Calculated properties

* monoclinic In8Sn3 (C2/m): r²SCAN Re(ε) at 633 nm -38, imaginary dielectric function ε2(633 nm) 24
* monoclinic Zr2ON2 (C2): HSE calculated Eg 3.13 eV
* orthorhombic Ba3MgIn (Cmcm): r²SCAN occupation n_5p per Ba atom 6.0, Ba 5p-band center vs. EF (occupied states) -14.37 eV, occupation n_5s per In atom 1.7, In 5s-band center vs. EF (occupied states) -4.93 eV, occupation n_5p per In atom 3.4, In 5p-band center vs. EF (occupied states) -0.83 eV
* trigonal SrTaSbO6 (P-31c): r²SCAN average QTAIM atomic volume of Sr 17.9 Å^3, average QTAIM atomic volume of Ta 9.1 Å^3, average QTAIM atomic volume of Sb 9.0 Å^3, average QTAIM atomic volume of O 15.8 Å^3
* SrIr2SiAs (I4mm): r²SCAN occupation n_4p per As atom 3.7, As 4p-band center vs. EF (occupied states) -4.98 eV
* CaCu2Zn (P63/mmc): r²SCAN 3d-projected local density of states at the Fermi level per eV per calcium atom 0.37, 3d-projected local density of states at the Fermi level per eV per copper atom 0.073, 3d-projected local density of states at the Fermi level per eV per zinc atom 0.009
* tetragonal LaRhAsO (P4/nmm): r²SCAN occupation n_5d per La atom 1.3, La 5d-band center vs. EF (occupied states) -4.47 eV, occupation n_4f per La atom 0.2, La 4f-band center vs. EF (occupied states) -3.64 eV, occupation n_4d per Rh atom 8.2, Rh 4d-band center vs. EF (occupied states) -3.32 eV
* triclinic C2H12F6N6Zr (P-1): r2SCAN+rVV10 enthalpy of formation -1.28 eV atom⁻¹
* triclinic C36H29N3O8 (P1): r2SCAN+rVV10 shifted to the HSE06 gap calculated absorption edge offset above Eg 0.21 eV, photon energy at which the direct absorption coefficient reaches 10 μm⁻¹ 3.06 eV, direct absorption coefficient at 589 nm 0.00 per μm, maximum theoretical PV efficiency for a 0.5-micrometer-thick absorber (direct absorption only) 12.4 %
* trigonal AgMnIO6 (P312): r2SCAN shifted to the HSE06 gap long-wavelength index of refraction 2.34, electronic contribution to the dielectric constant 5.47, RI at 589 nm 2.62, static electronic birefringence 0.136, birefringence at a wavelength of 589 nm 0.167, photon energy at which the direct absorption coefficient reaches 1 μm⁻¹ 2.40 eV
* NbPt3Al2 (P4/mmm): r²SCAN CIELAB lightness 77, redness (a*) -1, CIE b* 2, C* 3
* trigonal Zn2PbAs2 (P-3m1): r²SCAN optical absorption per unit volume of a small spherical particle in water between 400 and 700 nm 6.2 μm²/μm³, optical absorption per unit volume of a small spherical particle in water between 700 and 1350 nm 1.0 μm²/μm³